Simulation summary

According to TM, MgCN2 (magnesium cyanamide) [R-3m, rhombohedral] has an electron effective mass of 0.96 mₑ.
At the r²SCAN+rVV10 level, Pd2CrO6 [C2/m, monoclinic] (spins antiparallel between neighbouring (010) planes) shows a ρ of 5.978 g cm⁻³ and a mean NN distance of 1.965 Å.
At the DFT (PBEsol) level, Mg2Pb2SSe3 [P3m1, trigonal] shows a formation energy of -0.74 eV per atom.
According to MACE-MPA-0 (machine-learned potential), Hf5TaSiC3 [P3m1] has a formation energy of -0.54 eV per atom.
According to rVV10, Mo2TiS2Se4 [P3m1, trigonal] (at 0.5 GPa) has a polycrystalline shear modulus in the Voigt-Reuss-Hill approximation of 30.71 GPa, a Young's modulus (Voigt–Reuss–Hill average) of 76.44 GPa, a C11 of 138.3 GPa, a C12 of 19.47 GPa, a C13 of 28.47 GPa and a C33 of 55.16 GPa.
At the DFT (r2SCAN) level, Al4GaPAs4 [Imm2, orthorhombic] (lattice parameters set to InAl4PAs4 values) shows a mean NN distance of 2.470 Å and an average distance from the Ga site to its 4 nearest neighbors of 2.489 Å.
According to rVV10, C2N2Te [Cmce, orthorhombic] (at 3 GPa) has an average volume per atom of 18.5 Å³ per atom.
At the PET-OMat-S (machine-learned potential) level, Ni2Pd3RuSi3 [Amm2, orthorhombic] (remark: without LO-TO splitting) shows a highest-frequency Γ mode without LO–TO splitting of 391 1/cm.
At the DFT (LDA) level, CS2 (carbon disulfide) [P63/mmc, hexagonal] shows a formation energy of 1.50 eV per atom.
According to DFT (r2SCAN), WLa4As2Te [P2/m, monoclinic] has an average distance from the W site to its 6 nearest neighbors of 3.061 Å.
At the DFT (PBEsol) level, Au5Mo [P-62m, hexagonal] shows an average volume per atom of 16.7 Å³ per atom.
At the DFT (r2SCAN) level, SnCo4Sc5 [P4/mmm, tetragonal] (remark: doubtful: it relaxed to a cell whose proportions differ from the given one's by over 8%) shows a C13 of 63.20 GPa, a C33 of 152.8 GPa, a C44 of 60.00 GPa, a maximum local spin moment of 1.339 μB, a μ_orb of the most magnetic element of 0.046 μB and a Hill-averaged Poisson ratio of 0.246.